First-principles data

Tl2ClBr [P4mm], on the lattice of Cs2ClBr by GGA-PBE -> calculated lowest direct bandgap 2.695 eV
rhombohedral gallium aluminum antimonide GaAlSb₂ [R3m, #160] by PBE0@PBE (remark: doubtful: the k-mesh, or the interpolation on it, may be too coarse) -> calculated VBM–CBM gap 1.5 eV
tetragonal tin fluoride SnF₂ [P4₁2₁2, #92], +1.6% uniaxial strain along [100], other dimensions held by GGA-PBE (remark: without LO-TO splitting) -> top zone-centre optical mode 415 1/cm
hexagonal MoWSe₂Te₂ [P-6m2, #187] by SCAN (remark: doubtful: it includes the strain energy of another functional's geometry) -> ΔE_f -0.4 eV per atom
orthorhombic cesium rubidium chloride Cs₃RbCl₄ [Cmmm, #65] by PET-OMat-S (machine-learned potential) -> wavenumber of the lowest-lying optical phonon at the Brillouin zone centre (negative if imaginary) 26.13 1/cm
monoclinic Ni₂Co₂GeSi₃ [Pm, #6] by GGA-PBE -> V/N 12 Å3/atom
trigonal tungsten molybdenum rhenium sulfide W₂MoReS₈ [P3m1, #156] by rev-vdW-DF2 (remark: doubtful: it includes the strain energy of another functional's geometry) -> ΔE_f -0.9 eV per atom
CuPt-ordered Ga2AsSb [R3m] by LDA -> ΔE_f -0.2 eV per atom
GeSb₂Se₄, isolated sheet, -1% uniaxial strain in its plane, at right angles to a shortest lattice vector by RPBE (remark: doubtful) -> ionisation energy 4.7 eV
Ga6AsN5 [P31m], +0.8% biaxial strain in the (0001) plane by GGA-PBE -> strain perpendicular to the (0001) plane -0.359 %
SnSeO5 [Pnma] by GGA-PBEsol -> calculated VBM–CBM gap 0.0 eV
monoclinic gold silver antimonide AuAgSb₃ [C2, #5] by GGA-PBE -> V/N 26 Å3/atom